Simulation summary

r2SCAN predicts that LaNiZnGa2 (space group Imm2) has an electron occupation of the 3d subshell per zinc atom of 9.9, a band center ε_3d − EF of occupied Zn states of -7.23 eV, an electron occupation of the 4s subshell per gallium atom of 1.2, a band center ε_4s − EF of occupied Ga states of -6.35 eV, an electron occupation of the 4p subshell per gallium atom of 2.4 and a band center ε_4p − EF of occupied Ga states of -2.75 eV. r2SCAN predicts that hexagonal La₅Pb₃ (space group #193) has an electron occupation of the 6p subshell per lead atom of 3.0 and a band center ε_6p − EF of occupied Pb states of -1.49 eV. r2SCAN gives monoclinic Sc₂PdGe₃ (space group #8) an electron occupation of the 3d subshell per scandium atom of 1.9, a band center ε_3d − EF of occupied Sc states of -1.88 eV, an electron occupation of the 4d subshell per palladium atom of 9.3, a band center ε_4d − EF of occupied Pd states of -3.85 eV, an electron occupation of the 4s subshell per germanium atom of 1.4 and a band center ε_4s − EF of occupied Ge states of -8.90 eV. r2SCAN gives cubic MnNiRhZn (space group #216) an electron occupation of the 3d subshell per zinc atom of 10 and a band center ε_3d − EF of occupied Zn states of -6.94 eV. r2SCAN+rVV10 predicts that monoclinic C₉H₁₁FN₂O₅ (space group #4) has an electron occupation of the 2p subshell per nitrogen atom of 3.3, an occupied N 2p band center relative to the valence band maximum of -5.56 eV, an electron occupation of the 2p subshell per fluorine atom of 5.3 and an occupied F 2p band center relative to the valence band maximum of -4.96 eV. r2SCAN gives tetragonal Ba₂Pt₄AgSb₃ (space group #115) an electron occupation of the 5s subshell per antimony atom of 1.7, a band center ε_5s − EF of occupied Sb states of -9.89 eV, an electron occupation of the 5p subshell per antimony atom of 3.7 and a band center ε_5p − EF of occupied Sb states of -3.66 eV. r2SCAN+rVV10 gives monoclinic Tl₃Ca₂NpSe₆ (space group #12) an electron occupation of the 4p subshell per selenium atom of 4.7 and an occupied Se 4p band center relative to the valence band maximum of -2.13 eV. r2SCAN gives rhombohedral Rb₂TlAsF₆ (space group #146) an electron occupation of the 4s subshell per arsenic atom of 1.6, an occupied As 4s band center relative to the valence band maximum of -7.49 eV, an electron occupation of the 4p subshell per arsenic atom of 1.3, an occupied As 4p band center relative to the valence band maximum of -5.18 eV, an electron occupation of the 2p subshell per fluorine atom of 5.6 and an occupied F 2p band center relative to the valence band maximum of -3.54 eV. r2SCAN gives orthorhombic PdSi an electron occupation of the 4d subshell per palladium atom of 9.2, a band center ε_4d − EF of occupied Pd states of -4.65 eV, an electron occupation of the 3p subshell per silicon atom of 2.7 and a band center ε_3p − EF of occupied Si states of -4.48 eV. r2SCAN+rVV10 predicts that triclinic C₁₂H₃₄B₁₂N₄ (space group #2) has an electron occupation of the 2p subshell per nitrogen atom of 3.1 and an occupied N 2p band center relative to the valence band maximum of -5.78 eV. r2SCAN predicts that orthorhombic La₂Ni₅Zn₅ (space group #47) has an electron occupation of the 3d subshell per zinc atom of 10 and a band center ε_3d − EF of occupied Zn states of -7.45 eV. r2SCAN predicts that orthorhombic Sc₄InSnN (space group #63) has an electron occupation of the 5s subshell per tin atom of 1.4, a band center ε_5s − EF of occupied Sn states of -7.79 eV, an electron occupation of the 5p subshell per tin atom of 3.4, a band center ε_5p − EF of occupied Sn states of -2.28 eV, an electron occupation of the 2p subshell per nitrogen atom of 4.2 and a band center ε_2p − EF of occupied N states of -4.51 eV. r2SCAN gives La2CF (space group R3m) an electron occupation of the 5d subshell per lanthanum atom of 1.9, a band center ε_5d − EF of occupied La states of -2.33 eV, an electron occupation of the 4f subshell per lanthanum atom of 0.2, a band center ε_4f − EF of occupied La states of -2.35 eV, an electron occupation of the 2p subshell per carbon atom of 3.0 and a band center ε_2p − EF of occupied C states of -1.81 eV. r2SCAN gives monoclinic NiPdAs₆ (space group #12) an electron occupation of the 4p subshell per arsenic atom of 3.3 and a band center ε_4p − EF of occupied As states of -4.12 eV. r2SCAN gives cubic ScMgIr₄ (space group #216) an electron occupation of the 3d subshell per scandium atom of 1.8, a band center ε_3d − EF of occupied Sc states of -2.62 eV, an electron occupation of the 5d subshell per iridium atom of 8.0 and a band center ε_5d − EF of occupied Ir states of -3.26 eV. r2SCAN+rVV10 gives monoclinic KAgYBr₅ (space group #15) an electron occupation of the 3p subshell per potassium atom of 6.0, an occupied K 3p band center relative to the valence band maximum of -12.53 eV, an electron occupation of the 4d subshell per silver atom of 9.9, an occupied Ag 4d band center relative to the valence band maximum of -1.86 eV, an electron occupation of the 4d subshell per yttrium atom of 1.7 and an electron occupation of the 4p subshell per bromine atom of 5.5. r2SCAN predicts that monoclinic Li₂SeO₄·H₂O (space group #4) has an electron occupation of the 1s subshell per hydrogen atom of 0.4, an occupied H 1s band center relative to the valence band maximum of -6.07 eV, an electron occupation of the 4p subshell per selenium atom of 1.4, an occupied Se 4p band center relative to the valence band maximum of -4.92 eV, an electron occupation of the 2p subshell per oxygen atom of 5.0 and an occupied O 2p band center relative to the valence band maximum of -2.03 eV. r2SCAN+rVV10 gives CdSb2 (space group I4122) an electron occupation of the 4d subshell per cadmium atom of 10, an occupied Cd 4d band center relative to the valence band maximum of -8.67 eV, an electron occupation of the 5s subshell per antimony atom of 1.8, an occupied Sb 5s band center relative to the valence band maximum of -8.83 eV, an electron occupation of the 5p subshell per antimony atom of 3.7 and an occupied Sb 5p band center relative to the valence band maximum of -2.29 eV. r2SCAN predicts that orthorhombic La₂ScNiIr₂Sn₃ (space group #38) has an electron occupation of the 3d subshell per nickel atom of 8.9, a band center ε_3d − EF of occupied Ni states of -2.06 eV, an electron occupation of the 5d subshell per iridium atom of 8.1, a band center ε_5d − EF of occupied Ir states of -2.51 eV, an electron occupation of the 5s subshell per tin atom of 1.4 and a band center ε_5s − EF of occupied Sn states of -7.76 eV. r2SCAN+rVV10 predicts that C17H14AuClN2 (space group P-1) has an electron occupation of the 2p subshell per nitrogen atom of 2.9, an occupied N 2p band center relative to the valence band maximum of -6.28 eV, an electron occupation of the 1s subshell per hydrogen atom of 0.7, an occupied H 1s band center relative to the valence band maximum of -6.06 eV, an electron occupation of the 5d subshell per gold atom of 9.5 and an occupied Au 5d band center relative to the valence band maximum of -2.52 eV. r2SCAN gives orthorhombic Ni₈InSn₂ (space group #71) an electron occupation of the 3d subshell per nickel atom of 8.9, a band center ε_3d − EF of occupied Ni states of -1.68 eV, an electron occupation of the 5s subshell per indium atom of 1.3, a band center ε_5s − EF of occupied In states of -6.88 eV, an electron occupation of the 5p subshell per indium atom of 2.6 and a band center ε_5p − EF of occupied In states of -3.84 eV. r2SCAN gives tetragonal Ni₇AlAs₂Te₂ (space group #139) an electron occupation of the 4p subshell per arsenic atom of 3.7, a band center ε_4p − EF of occupied As states of -3.81 eV, an electron occupation of the 5s subshell per tellurium atom of 1.9, a band center ε_5s − EF of occupied Te states of -12.05 eV, an electron occupation of the 5p subshell per tellurium atom of 4.2 and a band center ε_5p − EF of occupied Te states of -4.12 eV. r2SCAN predicts that Tb2Ni5C3 (space group P4/mbm) has an electron occupation of the 5d subshell per terbium atom of 2.1, a band center ε_5d − EF of occupied Tb states of -2.92 eV, an electron occupation of the 3d subshell per nickel atom of 8.7, a band center ε_3d − EF of occupied Ni states of -2.23 eV, an electron occupation of the 2p subshell per carbon atom of 3.4 and a band center ε_2p − EF of occupied C states of -5.46 eV. r2SCAN+rVV10 gives Y5CoTe4 (space group I4/m) an electron occupation of the 5p subshell per tellurium atom of 4.6 and an occupied Te 5p band center relative to the valence band maximum of -3.71 eV. r2SCAN predicts that orthorhombic TbIrGe₂ (space group #71) has an electron occupation of the 4p subshell per germanium atom of 2.8 and a band center ε_4p − EF of occupied Ge states of -3.47 eV. r2SCAN+rVV10 gives monoclinic Ba₂ThZrS₆ (space group #14) an electron occupation of the 3p subshell per sulfur atom of 4.9 and an occupied S 3p band center relative to the valence band maximum of -1.46 eV. r2SCAN gives rhombohedral Cs₂Pa₃UO₁₂ (space group #166) an electron occupation of the 6d subshell per uranium atom of 1.7, a band center ε_6d − EF of occupied U states of -2.96 eV, an electron occupation of the 5f subshell per uranium atom of 2.4, a band center ε_5f − EF of occupied U states of -1.73 eV, an electron occupation of the 2p subshell per oxygen atom of 4.6 and a band center ε_2p − EF of occupied O states of -1.77 eV. r2SCAN+rVV10 gives monoclinic Ba₂In₂As₃ (space group #12) an electron occupation of the 5p subshell per barium atom of 6.0, a band center ε_5p − EF of occupied Ba states of -13.83 eV, an electron occupation of the 5s subshell per indium atom of 1.2, a band center ε_5s − EF of occupied In states of -5.67 eV, an electron occupation of the 5p subshell per indium atom of 1.8 and an electron occupation of the 4s subshell per arsenic atom of 1.7. r2SCAN+rVV10 predicts that orthorhombic ScTe₂ (space group #63) has an electron occupation of the 3d subshell per scandium atom of 1.7, a band center ε_3d − EF of occupied Sc states of -2.58 eV, an electron occupation of the 5s subshell per tellurium atom of 1.8, a band center ε_5s − EF of occupied Te states of -11.22 eV, an electron occupation of the 5p subshell per tellurium atom of 4.5 and a band center ε_5p − EF of occupied Te states of -2.79 eV. r2SCAN gives AcPdPtO6 (space group P-31c) an electron occupation of the 4d subshell per palladium atom of 7.8, a band center ε_4d − EF of occupied Pd states of -4.11 eV, an electron occupation of the 5d subshell per platinum atom of 7.4, a band center ε_5d − EF of occupied Pt states of -4.27 eV, an electron occupation of the 6d subshell per actinium atom of 0.9 and a band center ε_6d − EF of occupied Ac states of -3.53 eV. r2SCAN+rVV10 gives monoclinic Ba₂LaInTe₄ (space group #10) an electron occupation of the 5p subshell per barium atom of 6.0, an occupied Ba 5p band center relative to the valence band maximum of -13.94 eV, an electron occupation of the 5d subshell per lanthanum atom of 1.8, an electron occupation of the 4f subshell per lanthanum atom of 0.2, an occupied La 4f band center relative to the valence band maximum of -2.03 eV and an electron occupation of the 5s subshell per indium atom of 1.9. r2SCAN+rVV10 predicts that hexagonal Y₆FeTe₂ (space group #189) has an electron occupation of the 5p subshell per tellurium atom of 4.4 and a band center ε_5p − EF of occupied Te states of -4.45 eV.